CaF2 (calcium fluoride) (space group Fm-3m), diffusion of interstitial tin, path: the lowest for long-range travel, charge +2
functional: DFT-r2SCAN
remark: depends on the cell's size; a rival form or path lies close; it may have changed its form; not checked against measurements
migration energy at +2% biaxial strain in the (001) plane for the most favorable orientation: 2.484 eV

otherwise H-terminated Ge(001)-(2×1), reaction SiH3CH3(g) → SiH2CH3* + H* (dissociative adsorption; SiH2CH3 goes to the Ge atom and H to the Sn atom) at the two atoms of one dimer (bare Ge and bare Sn), 2.56 nm² surface cell
functional: r2SCAN+rVV10
remark: not checked against measurements
precursor-state adsorption energy before reaction (negative = bound): -0.51 eV
reaction energy relative to the separated reactants: -1.40 eV